Relaxed structures from a DFT study of O on C's site at the Si core of the Frank partial of vacancy type in SiC (P63mc)

They can include metastable forms and reference structures, such as a clean host or a free molecule. Learned potentials proposed many of the starting structures, and made any amorphous part.

The defect in the perfect supercell (C383OSi384, charge +2), relaxed in r2SCAN:
768
Lattice="15.992 -20.1532 0 15.992 20.1532 0 0 0 12.3107" pbc="T T T"
C 16.002 -18.281 0.015
C 17.769 -15.746 0.001
Si 15.993 -15.111 0.001
C 10.662 -13.228 0
C 15.992 -13.231 0.001
C 21.322 -13.229 0.001
Si 14.214 -12.594 0
Si 19.547 -12.594 0
C 8.885 -10.702 0
C 14.216 -10.703 0
C 19.546 -10.703 0
Si 10.662 -10.078 0
Si 15.992 -10.076 0
Si 21.323 -10.077 0
C 10.662 -8.19 0
C 15.992 -8.19 0
C 21.323 -8.19 0
Si 7.11 -7.56 0
Si 12.439 -7.558 0
Si 17.769 -7.558 0
Si 23.099 -7.559 0
C 7.107 -5.663 0
C 12.438 -5.664 0
C 17.769 -5.664 0
C 23.1 -5.664 0
Si 10.663 -5.041 0
Si 15.992 -5.04 0
Si 21.321 -5.04 0
Si 26.648 -5.043 0
C 10.66 -3.151 0
C 15.992 -3.151 0
C 21.323 -3.151 0
C 26.654 -3.151 0
C 5.328 -3.15 0.001
Si 8.888 -2.521 0
Si 14.216 -2.52 0
Si 19.544 -2.52 0
Si 24.871 -2.521 0
C 3.532 -0.63 0.003
C 8.883 -0.626 0
C 14.215 -0.625 0
C 19.546 -0.625 0
C 24.878 -0.626 0
C 30.221 -0.631 0.017
Si 5.348 0.004 0
Si 10.665 -0.001 0
Si 15.993 -0.001 0
Si 21.321 -0.001 0
Si 26.647 0.001 0
C 5.328 1.886 -0.001
C 10.661 1.887 0
C 15.992 1.887 0
C 21.323 1.887 0
C 26.653 1.887 0
Si 7.116 2.522 -0.001
Si 12.441 2.519 0
Si 17.769 2.518 0
Si 23.097 2.519 0
C 7.106 4.413 0
C 12.438 4.413 0
C 17.769 4.414 0
C 23.1 4.413 0
C 28.43 4.412 0
Si 10.663 5.038 0
Si 15.992 5.036 0
Si 21.321 5.037 0
Si 26.649 5.04 0
C 10.661 6.926 0
C 15.992 6.926 0
C 21.323 6.926 0
Si 8.886 7.557 0
Si 14.216 7.555 0
Si 19.546 7.555 0
Si 24.875 7.557 0
C 8.884 9.452 0
C 14.215 9.453 0
C 19.546 9.452 0
Si 10.661 10.074 0
Si 15.992 10.071 0
Si 21.323 10.073 0
C 10.661 11.964 0
C 15.992 11.966 0
C 21.323 11.966 0.001
Si 12.436 12.591 0
Si 17.77 12.586 -0.001
C 12.438 14.49 0
C 17.769 14.492 -0.001
Si 15.992 15.091 0
C 15.994 17.023 0.003
Si 14.2 17.623 0.001
Si 15.088 -17.627 1.539
C 15.105 -15.746 1.539
Si 13.322 -15.112 1.539
Si 18.658 -15.111 1.539
C 13.328 -13.229 1.539
C 18.657 -13.23 1.539
Si 11.548 -12.595 1.539
Si 16.881 -12.594 1.539
C 11.551 -10.703 1.539
C 16.881 -10.703 1.539
C 22.211 -10.702 1.539
Si 7.997 -10.079 1.539
Si 13.327 -10.077 1.539
Si 18.658 -10.076 1.539
C 7.996 -8.189 1.539
C 13.327 -8.19 1.539
C 18.657 -8.19 1.539
C 23.988 -8.189 1.539
Si 9.775 -7.559 1.539
Si 15.104 -7.558 1.539
Si 20.434 -7.558 1.539
Si 25.763 -7.56 1.539
C 9.772 -5.664 1.539
C 15.103 -5.664 1.539
C 20.434 -5.664 1.539
C 25.765 -5.664 1.539
Si 7.999 -5.042 1.539
Si 13.327 -5.04 1.539
Si 18.657 -5.039 1.539
Si 23.985 -5.041 1.539
C 7.994 -3.151 1.539
C 13.326 -3.151 1.539
C 18.657 -3.151 1.539
C 23.988 -3.151 1.539
C 29.318 -3.15 1.539
C 2.661 -3.13 1.539
Si 6.225 -2.523 1.539
Si 11.552 -2.52 1.539
Si 16.88 -2.52 1.539
Si 22.208 -2.52 1.539
Si 27.531 -2.523 1.539
O 0.886 -0.622 1.538
C 6.216 -0.626 1.539
C 11.549 -0.625 1.539
C 16.881 -0.625 1.539
C 22.212 -0.625 1.539
C 27.545 -0.626 1.539
Si 2.78 0.037 1.539
Si 8.004 0 1.539
Si 13.328 -0.001 1.539
Si 18.657 -0.001 1.539
Si 23.985 -0.001 1.539
Si 29.302 0.011 1.539
C 2.649 1.873 1.539
C 7.995 1.887 1.539
C 13.326 1.887 1.539
C 18.657 1.887 1.539
C 23.988 1.887 1.539
C 29.317 1.888 1.539
Si 4.46 2.525 1.539
Si 9.777 2.52 1.539
Si 15.104 2.518 1.539
Si 20.433 2.518 1.539
Si 25.759 2.521 1.539
C 4.438 4.408 1.539
C 9.772 4.413 1.539
C 15.103 4.414 1.539
C 20.434 4.413 1.539
C 25.765 4.413 1.539
Si 7.999 5.039 1.539
Si 13.328 5.037 1.539
Si 18.657 5.036 1.539
Si 23.985 5.038 1.539
C 7.996 6.926 1.539
C 13.327 6.926 1.539
C 18.657 6.926 1.539
C 23.988 6.926 1.539
Si 6.221 7.558 1.539
Si 11.551 7.556 1.539
Si 16.881 7.555 1.539
Si 22.21 7.556 1.539
C 11.55 9.452 1.539
C 16.881 9.453 1.539
C 22.212 9.452 1.539
Si 7.996 10.075 1.539
Si 13.326 10.072 1.539
Si 18.658 10.071 1.539
C 13.326 11.965 1.539
C 18.657 11.966 1.539
Si 15.101 12.586 1.539
Si 20.436 12.59 1.539
C 15.103 14.492 1.539
C 20.433 14.496 1.539
Si 13.319 15.105 1.539
Si 18.659 15.091 1.539
Si 16.881 17.501 1.539
C 16.002 -18.281 3.063
Si 17.777 -17.626 3.09
C 17.769 -15.746 3.077
Si 15.993 -15.111 3.077
C 10.662 -13.228 3.078
C 15.992 -13.231 3.077
C 21.322 -13.229 3.077
Si 14.214 -12.594 3.078
Si 19.547 -12.594 3.078
C 8.885 -10.702 3.078
C 14.216 -10.703 3.078
C 19.546 -10.703 3.078
Si 10.662 -10.078 3.078
Si 15.992 -10.076 3.078
Si 21.323 -10.077 3.078
C 10.662 -8.19 3.078
C 15.992 -8.19 3.078
C 21.323 -8.19 3.078
Si 7.11 -7.56 3.078
Si 12.439 -7.558 3.078
Si 17.769 -7.558 3.078
Si 23.099 -7.559 3.078
C 7.107 -5.663 3.077
C 12.438 -5.664 3.078
C 17.769 -5.664 3.078
C 23.1 -5.664 3.078
Si 5.335 -5.045 3.081
Si 10.663 -5.041 3.078
Si 15.992 -5.04 3.078
Si 21.321 -5.04 3.078
Si 26.648 -5.043 3.078
C 10.66 -3.151 3.078
C 15.992 -3.151 3.078
C 21.323 -3.151 3.078
C 26.654 -3.151 3.078
C 5.328 -3.15 3.077
Si 3.562 -2.531 3.09
Si 8.888 -2.521 3.078
Si 14.216 -2.52 3.078
Si 19.544 -2.52 3.078
Si 24.871 -2.521 3.078
C 3.532 -0.63 3.075
C 8.883 -0.626 3.078
C 14.215 -0.625 3.078
C 19.546 -0.625 3.078
C 24.878 -0.626 3.077
C 30.221 -0.63 3.061
Si 5.348 0.004 3.078
Si 10.665 -0.001 3.078
Si 15.993 -0.001 3.078
Si 21.321 -0.001 3.078
Si 26.647 0.001 3.078
C 5.328 1.886 3.078
C 10.661 1.887 3.078
C 15.992 1.887 3.078
C 21.323 1.887 3.078
C 26.653 1.887 3.078
Si 7.116 2.522 3.078
Si 12.441 2.519 3.078
Si 17.769 2.518 3.078
Si 23.097 2.519 3.078
Si 28.421 2.525 3.079
C 7.106 4.413 3.077
C 12.438 4.413 3.078
C 17.769 4.414 3.078
C 23.1 4.413 3.078
C 28.43 4.412 3.077
Si 5.334 5.04 3.08
Si 10.663 5.038 3.078
Si 15.992 5.036 3.078
Si 21.321 5.037 3.078
Si 26.649 5.04 3.078
C 10.661 6.926 3.078
C 15.992 6.926 3.078
C 21.323 6.926 3.078
Si 8.886 7.557 3.078
Si 14.216 7.555 3.078
Si 19.546 7.555 3.078
Si 24.875 7.557 3.078
C 8.884 9.452 3.078
C 14.215 9.453 3.078
C 19.546 9.452 3.078
Si 10.661 10.074 3.078
Si 15.992 10.071 3.078
Si 21.323 10.073 3.078
C 10.661 11.964 3.078
C 15.992 11.966 3.078
C 21.323 11.966 3.077
Si 12.436 12.591 3.078
Si 17.77 12.586 3.079
C 12.438 14.491 3.078
C 17.769 14.492 3.078
Si 15.992 15.091 3.078
C 15.994 17.023 3.075
Si 14.2 17.623 3.076
Si 31.928 0.036 3.174
Si 15.095 -17.629 4.628
C 15.107 -15.746 4.613
Si 13.323 -15.113 4.616
Si 18.661 -15.111 4.619
C 13.328 -13.23 4.616
C 18.657 -13.229 4.616
Si 11.548 -12.595 4.617
Si 16.881 -12.594 4.617
C 11.55 -10.703 4.617
C 16.88 -10.703 4.616
C 22.211 -10.702 4.616
Si 7.997 -10.079 4.617
Si 13.327 -10.077 4.617
Si 18.657 -10.076 4.617
C 7.996 -8.189 4.616
C 13.327 -8.19 4.617
C 18.657 -8.19 4.617
C 23.988 -8.189 4.617
Si 9.774 -7.559 4.617
Si 15.104 -7.558 4.617
Si 20.434 -7.558 4.617
Si 25.763 -7.56 4.617
C 9.773 -5.664 4.616
C 15.103 -5.664 4.617
C 20.434 -5.664 4.617
C 25.765 -5.663 4.617
Si 7.999 -5.042 4.617
Si 13.327 -5.04 4.617
Si 18.657 -5.039 4.617
Si 23.985 -5.041 4.617
C 2.666 -3.151 4.618
C 7.995 -3.151 4.616
C 13.326 -3.151 4.617
C 18.657 -3.151 4.617
C 23.989 -3.151 4.617
C 29.321 -3.149 4.615
Si 6.224 -2.523 4.619
Si 11.552 -2.52 4.617
Si 16.88 -2.52 4.617
Si 22.209 -2.52 4.617
Si 27.536 -2.523 4.616
C 0.896 -0.63 4.599
C 6.212 -0.627 4.615
C 11.549 -0.625 4.617
C 16.881 -0.625 4.617
C 22.212 -0.625 4.617
C 27.547 -0.627 4.612
Si 2.674 0.012 4.629
Si 8.001 0 4.616
Si 13.328 -0.001 4.617
Si 18.657 -0.001 4.617
Si 23.985 -0.001 4.617
Si 29.309 0.004 4.628
C 2.667 1.888 4.618
C 7.995 1.887 4.617
C 13.326 1.887 4.617
C 18.657 1.887 4.617
C 23.988 1.887 4.617
C 29.32 1.885 4.614
Si 4.45 2.525 4.621
Si 9.777 2.52 4.617
Si 15.104 2.518 4.617
Si 20.433 2.518 4.617
Si 25.76 2.521 4.617
C 4.442 4.413 4.617
C 9.772 4.413 4.616
C 15.103 4.414 4.617
C 20.434 4.413 4.617
C 25.765 4.413 4.617
Si 7.999 5.039 4.617
Si 13.328 5.037 4.617
Si 18.657 5.036 4.617
Si 23.985 5.038 4.617
C 7.996 6.926 4.616
C 13.327 6.926 4.617
C 18.657 6.926 4.617
C 23.988 6.926 4.617
Si 6.221 7.558 4.617
Si 11.551 7.556 4.617
Si 16.881 7.555 4.617
Si 22.21 7.556 4.617
C 11.55 9.453 4.617
C 16.881 9.453 4.617
C 22.211 9.452 4.616
Si 7.996 10.075 4.617
Si 13.326 10.073 4.617
Si 18.658 10.071 4.617
C 13.327 11.966 4.616
C 18.658 11.965 4.617
Si 15.103 12.59 4.617
Si 20.436 12.59 4.617
C 15.104 14.496 4.616
C 20.435 14.49 4.617
Si 13.322 15.109 4.617
Si 18.662 15.104 4.621
Si 16.89 17.622 4.628
C 15.995 -18.268 6.155
Si 17.772 -17.627 6.16
C 17.77 -15.741 6.156
Si 15.994 -15.112 6.156
C 10.662 -13.228 6.155
C 15.992 -13.23 6.155
C 21.323 -13.228 6.155
Si 14.214 -12.594 6.156
Si 19.547 -12.594 6.156
C 8.885 -10.702 6.155
C 14.215 -10.703 6.155
C 19.546 -10.703 6.155
Si 10.662 -10.078 6.155
Si 15.992 -10.077 6.155
Si 21.323 -10.077 6.155
C 10.662 -8.19 6.155
C 15.992 -8.19 6.155
C 21.323 -8.19 6.155
Si 7.11 -7.561 6.155
Si 12.439 -7.558 6.155
Si 17.769 -7.558 6.155
Si 23.099 -7.559 6.155
C 7.108 -5.664 6.155
C 12.438 -5.664 6.155
C 17.769 -5.664 6.155
C 23.1 -5.664 6.155
Si 5.335 -5.044 6.157
Si 10.663 -5.041 6.155
Si 15.992 -5.039 6.155
Si 21.321 -5.04 6.155
Si 26.65 -5.042 6.155
C 5.331 -3.152 6.156
C 10.66 -3.151 6.155
C 15.992 -3.151 6.155
C 21.323 -3.151 6.155
C 26.656 -3.151 6.155
Si 3.561 -2.524 6.16
Si 8.887 -2.521 6.155
Si 14.216 -2.52 6.155
Si 19.545 -2.52 6.155
Si 24.874 -2.521 6.155
C 3.552 -0.626 6.154
C 8.881 -0.626 6.155
C 14.214 -0.625 6.155
C 19.547 -0.625 6.155
C 24.88 -0.626 6.154
C 30.21 -0.626 6.154
Si 5.335 0.002 6.158
Si 10.663 -0.001 6.155
Si 15.992 -0.001 6.155
Si 21.322 -0.001 6.155
Si 26.65 0 6.156
Si 31.975 0.005 6.167
C 5.331 1.887 6.156
C 10.66 1.887 6.155
C 15.992 1.887 6.155
C 21.323 1.887 6.155
C 26.655 1.886 6.155
Si 7.113 2.522 6.156
Si 12.44 2.519 6.155
Si 17.769 2.518 6.155
Si 23.097 2.519 6.156
Si 28.424 2.523 6.158
C 7.108 4.413 6.155
C 12.438 4.413 6.155
C 17.769 4.414 6.155
C 23.1 4.413 6.155
C 28.432 4.412 6.155
Si 5.335 5.041 6.157
Si 10.663 5.038 6.155
Si 15.992 5.036 6.155
Si 21.321 5.037 6.155
Si 26.651 5.039 6.155
C 10.661 6.926 6.155
C 15.992 6.927 6.155
C 21.323 6.926 6.155
Si 8.886 7.558 6.155
Si 14.215 7.556 6.155
Si 19.546 7.555 6.155
Si 24.875 7.557 6.155
C 8.884 9.452 6.155
C 14.215 9.453 6.155
C 19.546 9.452 6.155
Si 10.661 10.074 6.155
Si 15.992 10.072 6.155
Si 21.324 10.073 6.155
C 10.662 11.965 6.155
C 15.992 11.967 6.155
C 21.323 11.964 6.155
Si 12.437 12.592 6.156
Si 17.77 12.59 6.156
C 12.44 14.491 6.155
C 17.77 14.49 6.156
Si 15.994 15.107 6.158
C 15.993 17.004 6.154
Si 14.213 17.63 6.157
Si 15.099 -17.629 7.694
C 15.105 -15.742 7.694
Si 13.325 -15.112 7.694
Si 18.661 -15.111 7.694
C 13.327 -13.229 7.694
C 18.657 -13.228 7.694
Si 11.548 -12.595 7.694
Si 16.881 -12.595 7.694
C 11.55 -10.702 7.694
C 16.88 -10.704 7.694
C 22.211 -10.702 7.694
Si 7.997 -10.079 7.694
Si 13.326 -10.077 7.694
Si 18.657 -10.077 7.694
C 7.996 -8.19 7.694
C 13.327 -8.19 7.694
C 18.657 -8.19 7.694
C 23.988 -8.189 7.694
Si 9.774 -7.559 7.694
Si 15.104 -7.558 7.694
Si 20.434 -7.558 7.694
Si 25.764 -7.559 7.694
C 9.773 -5.664 7.694
C 15.103 -5.664 7.694
C 20.434 -5.664 7.694
C 25.766 -5.663 7.694
Si 7.999 -5.042 7.694
Si 13.327 -5.04 7.694
Si 18.657 -5.04 7.694
Si 23.986 -5.041 7.694
C 2.666 -3.152 7.694
C 7.996 -3.152 7.694
C 13.326 -3.151 7.694
C 18.657 -3.151 7.694
C 23.99 -3.151 7.694
C 29.321 -3.15 7.694
Si 6.225 -2.522 7.694
Si 11.551 -2.52 7.694
Si 16.88 -2.52 7.694
Si 22.21 -2.52 7.694
Si 27.539 -2.521 7.694
C 0.893 -0.628 7.694
C 6.217 -0.626 7.694
C 11.547 -0.625 7.694
C 16.881 -0.625 7.694
C 22.214 -0.625 7.694
C 27.544 -0.626 7.694
Si 2.67 0.003 7.694
Si 7.999 0 7.694
Si 13.328 -0.001 7.694
Si 18.657 -0.001 7.694
Si 23.987 -0.001 7.694
Si 29.312 0.001 7.694
C 2.667 1.887 7.694
C 7.995 1.887 7.694
C 13.326 1.887 7.694
C 18.657 1.887 7.694
C 23.989 1.887 7.694
C 29.32 1.886 7.694
Si 4.447 2.524 7.694
Si 9.776 2.52 7.694
Si 15.104 2.518 7.694
Si 20.433 2.518 7.694
Si 25.761 2.52 7.694
C 4.443 4.413 7.694
C 9.773 4.413 7.694
C 15.103 4.413 7.694
C 20.434 4.413 7.694
C 25.766 4.412 7.694
Si 7.999 5.039 7.694
Si 13.327 5.037 7.694
Si 18.657 5.036 7.694
Si 23.986 5.038 7.694
C 7.996 6.926 7.694
C 13.327 6.926 7.694
C 18.657 6.926 7.694
C 23.989 6.926 7.694
Si 6.221 7.559 7.694
Si 11.551 7.556 7.694
Si 16.881 7.555 7.694
Si 22.211 7.556 7.694
C 11.55 9.452 7.694
C 16.88 9.453 7.694
C 22.212 9.452 7.694
Si 7.996 10.075 7.694
Si 13.326 10.073 7.694
Si 18.658 10.072 7.694
C 13.327 11.966 7.694
C 18.658 11.965 7.694
Si 15.102 12.591 7.694
Si 20.436 12.591 7.694
C 15.104 14.492 7.694
C 20.435 14.489 7.694
Si 13.325 15.11 7.694
Si 18.662 15.107 7.694
Si 16.885 17.627 7.694
C 15.995 -18.268 9.234
Si 17.772 -17.627 9.228
C 17.77 -15.741 9.233
Si 15.994 -15.112 9.232
C 10.662 -13.228 9.233
C 15.992 -13.23 9.234
C 21.323 -13.228 9.233
Si 14.214 -12.594 9.233
Si 19.547 -12.594 9.233
C 8.885 -10.702 9.233
C 14.215 -10.703 9.233
C 19.546 -10.703 9.233
Si 10.662 -10.078 9.233
Si 15.992 -10.077 9.233
Si 21.323 -10.077 9.233
C 10.662 -8.19 9.233
C 15.992 -8.19 9.233
C 21.323 -8.19 9.233
Si 7.11 -7.561 9.233
Si 12.439 -7.558 9.233
Si 17.769 -7.558 9.233
Si 23.099 -7.559 9.233
C 7.108 -5.664 9.233
C 12.438 -5.664 9.233
C 17.769 -5.664 9.233
C 23.1 -5.664 9.233
Si 5.335 -5.044 9.232
Si 10.663 -5.041 9.233
Si 15.992 -5.039 9.233
Si 21.321 -5.04 9.233
Si 26.65 -5.042 9.233
C 5.331 -3.152 9.233
C 10.66 -3.151 9.233
C 15.992 -3.151 9.233
C 21.323 -3.151 9.233
C 26.656 -3.151 9.233
Si 3.561 -2.524 9.228
Si 8.887 -2.521 9.233
Si 14.216 -2.52 9.233
Si 19.545 -2.52 9.233
Si 24.874 -2.521 9.233
C 3.552 -0.626 9.234
C 8.881 -0.626 9.234
C 14.214 -0.625 9.233
C 19.547 -0.625 9.233
C 24.88 -0.626 9.234
C 30.21 -0.626 9.235
Si 5.336 0.002 9.23
Si 10.663 -0.001 9.233
Si 15.992 -0.001 9.233
Si 21.322 -0.001 9.233
Si 26.65 0 9.232
Si 31.976 0.005 9.221
C 5.331 1.887 9.233
C 10.66 1.887 9.233
C 15.992 1.887 9.233
C 21.323 1.887 9.233
C 26.655 1.886 9.234
Si 7.113 2.522 9.232
Si 12.44 2.519 9.233
Si 17.769 2.518 9.233
Si 23.097 2.519 9.233
Si 28.424 2.522 9.231
C 7.108 4.413 9.233
C 12.438 4.413 9.233
C 17.769 4.414 9.233
C 23.1 4.413 9.233
C 28.432 4.412 9.234
Si 5.335 5.041 9.232
Si 10.663 5.038 9.233
Si 15.992 5.036 9.233
Si 21.321 5.037 9.233
Si 26.651 5.039 9.233
C 10.661 6.926 9.233
C 15.992 6.927 9.233
C 21.323 6.926 9.233
Si 8.886 7.558 9.233
Si 14.215 7.556 9.233
Si 19.546 7.555 9.233
Si 24.875 7.557 9.233
C 8.884 9.452 9.233
C 14.215 9.453 9.233
C 19.546 9.452 9.233
Si 10.661 10.074 9.233
Si 15.992 10.072 9.233
Si 21.324 10.073 9.233
C 10.662 11.965 9.233
C 15.992 11.967 9.233
C 21.323 11.964 9.233
Si 12.437 12.592 9.233
Si 17.77 12.59 9.232
C 12.44 14.491 9.233
C 17.77 14.49 9.233
Si 15.994 15.107 9.231
C 15.993 17.004 9.235
Si 14.213 17.63 9.231
Si 15.095 -17.629 10.76
C 15.107 -15.746 10.776
Si 13.323 -15.113 10.772
Si 18.661 -15.111 10.77
C 13.328 -13.23 10.772
C 18.657 -13.229 10.773
Si 11.549 -12.595 10.772
Si 16.881 -12.594 10.771
C 11.551 -10.703 10.772
C 16.88 -10.703 10.772
C 22.211 -10.702 10.772
Si 7.997 -10.079 10.772
Si 13.327 -10.077 10.772
Si 18.657 -10.076 10.772
C 7.996 -8.189 10.772
C 13.327 -8.19 10.772
C 18.657 -8.19 10.772
C 23.988 -8.189 10.772
Si 9.774 -7.559 10.772
Si 15.104 -7.558 10.772
Si 20.434 -7.558 10.772
Si 25.763 -7.56 10.772
C 9.773 -5.664 10.772
C 15.103 -5.664 10.772
C 20.434 -5.664 10.772
C 25.765 -5.663 10.772
Si 7.999 -5.042 10.771
Si 13.327 -5.04 10.772
Si 18.657 -5.039 10.772
Si 23.985 -5.041 10.772
C 2.666 -3.151 10.77
C 7.995 -3.151 10.773
C 13.326 -3.151 10.772
C 18.657 -3.151 10.772
C 23.989 -3.151 10.772
C 29.322 -3.15 10.773
Si 6.224 -2.523 10.769
Si 11.552 -2.52 10.772
Si 16.88 -2.52 10.772
Si 22.209 -2.52 10.772
Si 27.536 -2.523 10.772
C 0.896 -0.63 10.789
C 6.212 -0.627 10.773
C 11.549 -0.625 10.772
C 16.881 -0.625 10.772
C 22.212 -0.625 10.772
C 27.547 -0.627 10.777
Si 2.674 0.012 10.76
Si 8.001 0 10.773
Si 13.328 -0.001 10.772
Si 18.657 -0.001 10.772
Si 23.985 -0.001 10.772
Si 29.309 0.004 10.76
C 2.667 1.888 10.77
C 7.995 1.887 10.772
C 13.326 1.887 10.772
C 18.657 1.887 10.772
C 23.988 1.887 10.772
C 29.32 1.885 10.774
Si 4.45 2.525 10.767
Si 9.777 2.52 10.772
Si 15.104 2.518 10.772
Si 20.433 2.518 10.772
Si 25.76 2.521 10.771
C 4.442 4.413 10.771
C 9.772 4.413 10.772
C 15.103 4.414 10.772
C 20.434 4.413 10.772
C 25.765 4.413 10.772
Si 7.999 5.039 10.771
Si 13.328 5.037 10.772
Si 18.657 5.036 10.772
Si 23.985 5.038 10.772
C 7.996 6.926 10.772
C 13.327 6.926 10.772
C 18.657 6.926 10.772
C 23.988 6.926 10.772
Si 6.221 7.558 10.772
Si 11.551 7.556 10.772
Si 16.881 7.555 10.772
Si 22.21 7.556 10.772
C 11.55 9.453 10.772
C 16.881 9.453 10.772
C 22.211 9.452 10.772
Si 7.996 10.075 10.772
Si 13.326 10.073 10.772
Si 18.658 10.071 10.771
C 13.327 11.966 10.772
C 18.658 11.965 10.772
Si 15.103 12.59 10.772
Si 20.436 12.59 10.771
C 15.104 14.496 10.773
C 20.435 14.49 10.771
Si 13.322 15.108 10.772
Si 18.662 15.104 10.767
Si 16.89 17.622 10.761
Si 31.928 0.036 12.215
Si 17.777 -17.626 12.298
Si 5.335 -5.045 12.308
Si 3.562 -2.53 12.299
Si 28.421 2.525 12.309
Si 5.334 5.04 12.309
